Crystal & Symmetry & Case & Functional & Remark & Result \\
\hline
Ba₄Nb₂O₁₂Te & R3m, #160 & hole carriers & HSE06 + SOC & The holes are so heavy that they may hop rather than move in bands, which the calculation assumes & S at carrier concentration 1e+18 cm⁻³ and T = 300 K 777 μV K⁻¹; S at carrier concentration 1e+19 cm⁻³ and T = 300 K 578 μV K⁻¹; S at carrier concentration 1e+20 cm⁻³ and T = 300 K 381 μV K⁻¹; S at carrier concentration 1e+21 cm⁻³ and T = 300 K 189 μV K⁻¹ \\
In₄PbSr₃ & Cmcm, #63 & hole carriers & HSE06 + SOC & - & S at carrier concentration 1e+18 cm⁻³ and T = 300 K 2 μV K⁻¹; S at carrier concentration 1e+19 cm⁻³ and T = 300 K 2 μV K⁻¹; S at carrier concentration 1e+20 cm⁻³ and T = 300 K 3 μV K⁻¹; S at carrier concentration 1e+21 cm⁻³ and T = 300 K 12 μV K⁻¹ \\
Cu₄Se₄Ti & I4̄2m, #121 & hole carriers & r²SCAN + SOC & The undoped crystal's own electrons and holes change the coefficient by 10 μV/K or more up to 10¹⁸ per cm³ at 900 K, and the second set's often at heavier doping and lower temperature too. Those values hang on the gap, and on giving electrons and holes the same relaxation time. r2SCAN usually makes a gap too narrow. HSE06 gives these bands a gap of 2.05 eV & S at carrier concentration 1e+18 cm⁻³ and T = 300 K 669 μV K⁻¹; S at carrier concentration 1e+19 cm⁻³ and T = 300 K 473 μV K⁻¹; S at carrier concentration 1e+20 cm⁻³ and T = 300 K 289 μV K⁻¹; S at carrier concentration 1e+21 cm⁻³ and T = 300 K 144 μV K⁻¹ \\
BNaO₈S₂ & P2/c, #13 & hole carriers & HSE06 + SOC & The holes are so heavy that they may hop rather than move in bands, which the calculation assumes & S at carrier concentration 1e+18 cm⁻³ and T = 300 K 668 μV K⁻¹; S at carrier concentration 1e+19 cm⁻³ and T = 300 K 470 μV K⁻¹; S at carrier concentration 1e+20 cm⁻³ and T = 300 K 274 μV K⁻¹; S at carrier concentration 1e+21 cm⁻³ and T = 300 K 100 μV K⁻¹ \\
Li3SmBi2 & P-3m1 & electrons & r²SCAN + SOC & The undoped crystal's own electrons and holes change the coefficient by 10 μV/K or more up to 10²¹ per cm³ at 300 K, up to 10²¹ at 600 K and up to 10²¹ at 900 K, and the second set's often at heavier doping and lower temperature too. Those values hang on the overlap, and on giving electrons and holes the same relaxation time. r2SCAN can close a real gap. In the DFT code and without spin-orbit coupling, HSE06 gives these bands no gap & S at carrier concentration 1e+18 cm⁻³ and T = 300 K -14 μV K⁻¹; S at carrier concentration 1e+19 cm⁻³ and T = 300 K -14 μV K⁻¹; S at carrier concentration 1e+20 cm⁻³ and T = 300 K -18 μV K⁻¹; S at carrier concentration 1e+21 cm⁻³ and T = 300 K -35 μV K⁻¹ \\
ordered In₀.₅Al₀.₅Te & I4/mcm, #140 & electron carriers & HSE06 + SOC & - & S at carrier concentration 1e+18 cm⁻³ and T = 300 K -288 μV K⁻¹; S at carrier concentration 1e+19 cm⁻³ and T = 300 K -190 μV K⁻¹; S at carrier concentration 1e+20 cm⁻³ and T = 300 K -67 μV K⁻¹ \\
MgO₃Se & Pnma, #62 & hole carriers & HSE06 + SOC & - & S at carrier concentration 1e+18 cm⁻³ and T = 300 K 661 μV K⁻¹; S at carrier concentration 1e+19 cm⁻³ and T = 300 K 463 μV K⁻¹; S at carrier concentration 1e+20 cm⁻³ and T = 300 K 270 μV K⁻¹; S at carrier concentration 1e+21 cm⁻³ and T = 300 K 101 μV K⁻¹ \\
Au₂CaSe₄Sn & I222, #23 & electron carriers & HSE06 + SOC & - & S at carrier concentration 1e+18 cm⁻³ and T = 300 K -403 μV K⁻¹; S at carrier concentration 1e+19 cm⁻³ and T = 300 K -210 μV K⁻¹; S at carrier concentration 1e+20 cm⁻³ and T = 300 K -71 μV K⁻¹; S at carrier concentration 1e+21 cm⁻³ and T = 300 K -48 μV K⁻¹ \\
CsGeTaS5 & P-1 & electrons & HSE06 + SOC & - & S at carrier concentration 1e+18 cm⁻³ and T = 300 K -534 μV K⁻¹; S at carrier concentration 1e+19 cm⁻³ and T = 300 K -336 μV K⁻¹; S at carrier concentration 1e+20 cm⁻³ and T = 300 K -143 μV K⁻¹; S at carrier concentration 1e+21 cm⁻³ and T = 300 K -22 μV K⁻¹ \\
In₂S₈Zn₅ & I4̄m2, #119 & hole carriers & HSE06 + SOC & - & S at carrier concentration 1e+18 cm⁻³ and T = 300 K 596 μV K⁻¹; S at carrier concentration 1e+19 cm⁻³ and T = 300 K 401 μV K⁻¹; S at carrier concentration 1e+20 cm⁻³ and T = 300 K 223 μV K⁻¹; S at carrier concentration 1e+21 cm⁻³ and T = 300 K 86 μV K⁻¹ \\
elpasolite BiCs₂F₆Na & - & electron carriers & r²SCAN + SOC & - & S at carrier concentration 1e+18 cm⁻³ and T = 300 K -584 μV K⁻¹; S at carrier concentration 1e+19 cm⁻³ and T = 300 K -387 μV K⁻¹; S at carrier concentration 1e+20 cm⁻³ and T = 300 K -198 μV K⁻¹; S at carrier concentration 1e+21 cm⁻³ and T = 300 K -63 μV K⁻¹ \\
Li₄P₂S₆ & P3̄m1, #164 & electron carriers & r²SCAN + SOC & - & S at carrier concentration 1e+18 cm⁻³ and T = 300 K -564 μV K⁻¹; S at carrier concentration 1e+19 cm⁻³ and T = 300 K -368 μV K⁻¹; S at carrier concentration 1e+20 cm⁻³ and T = 300 K -185 μV K⁻¹; S at carrier concentration 1e+21 cm⁻³ and T = 300 K -61 μV K⁻¹ \\